Calculated properties

Q: What does ωB97M-V//r²SCAN+rVV10 give for the reaction O-Sn(NMe2)3* + H2O + H2O → O-Sn(NMe2)2(OH)* + HNMe2 + H2O (co-reactant's ligand exchange; following O-H* + Sn(NMe2)4 → O-Sn(NMe2)3* + HNMe2; the grafted Sn is bonded to one O of the surface) on OH-terminated α-cristobalite SiO₂(101), 4.9 single SiOH/nm² (slab model with a 1.63 nm² lateral cell) (remark: r2SCAN+rVV10 missed its lab check on barriers)?
A: The E_a (relative to the adsorbed state) is 0.30 eV, the E_TS relative to separated reactants is -0.83 eV, the energy barrier of the reverse surface reaction, from adsorbed products is 0.72 eV and the maximum uphill energy along the full pathway through desorption, from any state to any later one is 1.39 eV.

Task: estimate the RPBE//r²SCAN+rVV10 result for the reaction H* + H* → H2(g) (recombinative desorption) at the two atoms of one dimer (Ge-H and Si-H) on otherwise adsorbate-free Ge(001)-(2×1) (slab model with a 2.56 nm² lateral cell) (remark: r2SCAN+rVV10 missed its lab check on barriers; a higher saddle may lie on the way; other bonds change too; the surface rearranged as it relaxed).
Answer: reaction barrier 1.78 eV and energy barrier of the reverse surface reaction, from adsorbed products 0.70 eV

Q: What does rev-vdW-DF2//r²SCAN+rVV10 give for the reaction H* + H* → H2(g) (recombinative desorption) at facing atoms of two dimer rows (Si-H and Si-H) on otherwise adsorbate-free Si(001)-(2×1) (slab model with a 2.36 nm² lateral cell) (remark: r2SCAN+rVV10 missed its lab check on barriers; a bare dimer is flat rather than buckled in some state; a spin crossing wasn't calculated; a state with two lone dangling bonds may have a lower, spin-polarized form; its electronic state is in doubt)?
A: The reaction barrier is 2.27 eV and the energy barrier of the reverse surface reaction, from adsorbed products is 0.37 eV.

Q: What does HSE06-D3(BJ)//r²SCAN+rVV10 give for the reaction Si (adatom) + Ga (top layer) → Si (top layer) + Ga (adatom) (an adatom's exchange into the top layer) on unpassivated clean GaSb(110) surface (slab model with a 1.58 nm² lateral cell) (remark: not checked against measurements)?
A: The ΔE‡ (from an intermediate) is 1.06 eV and the reverse barrier is 1.52 eV.

Task: estimate the r²SCAN+rVV10 result for the etch step (*Ge)2(*GeH)GeH + HF(g) + HF(g) → (*Ge)2(*GeH)GeF + HF(g) + H2(g) (HF replacing H, with a second HF as the proton's relay) on (2×1)-reconstructed Ge(100) surface with each dimer atom capped by a single H (simulation box with 1.28 nm² in-plane area) (remark: this method missed its lab check on barriers).
Answer: forward barrier from the adsorbed state 1.12 eV, TS energy relative to isolated reactants 0.50 eV and backward activation energy E_a,b (adsorbed products as reference) 1.48 eV

Task: estimate the optB88-vdW//r²SCAN+rVV10 result for the reaction N-H* + Ru(cymene)(chd) → N-Ru(cymene)(chd·H)* (Ru(cymene)(chd) = (1,3-cyclohexadiene)(p-cymene)ruthenium) at a full inhibitor layer of acetylacetone (enol) (bound by Hacac + NH2* → C5H7O2* + NH3; 3.4 per nm²), less one molecule per cell, on amorphous Si₃N₄ with 4.3×10¹⁴ cm⁻² NH₂ and 4.3×10¹⁴ cm⁻² NH (1.16 nm² of surface per supercell) (remark: not checked against measurements; a higher saddle may lie on the way; a spectator ligand has slipped on or left its metal; crowded by its periodic images; from a constrained structure, not a true saddle; its edge-sharing tetrahedra may be unusually reactive; one patch of a glass that a learned potential made; the slab has a lower form).
Answer: activation energy E_a referenced to the adsorbed state 4.78 eV

Q: What does rev-vdW-DF2//r²SCAN+rVV10 give for the reaction [C4H7O]* + Ru(PhEt)(Et-chd) → [C4H7O]Ru(PhEt)* + Et-chd (Ru(PhEt)(Et-chd) = (1-ethyl-1,4-cyclohexadiene)(ethylbenzene)ruthenium) at a full inhibitor layer of butanal (bound by butanal → C4H7O* + ½ H2; 5.6 per nm²) on pristine TiN(100) (1.78 nm² of surface per supercell) (remark: not checked against measurements; from a constrained structure, not a true saddle; its electronic state is in doubt)?
A: The activation energy E_a referenced to the adsorbed state is 5.37 eV.

Q: What does ωB97M-V//r²SCAN+rVV10 give for the reaction (O)2Zr(NEtMe)2* + H2O → (O)2Zr(NEtMe)(OH)* + HNEtMe (co-reactant's ligand exchange; following O-H* + Zr(NEtMe)4 → O-Zr(NEtMe)3* + HNEtMe and then O-H* + O-Zr(NEtMe)3* → (O)2Zr(NEtMe)2* + HNEtMe; the grafted Zr is bonded to four O of the surface) on hydroxylated monoclinic ZrO2(-111), with 4.5 bridging OH per nm² (1.33 nm² cell) (remark: r2SCAN+rVV10 missed its lab check on barriers; the reference surface relaxed to a lower form)?
A: The ΔE‡ (from an intermediate) is 0.29 eV, the E_TS relative to separated reactants is -1.16 eV, the reverse barrier height with respect to an intermediate is 0.39 eV and the maximum uphill energy along the full pathway through desorption, from any state to any later one is 2.29 eV.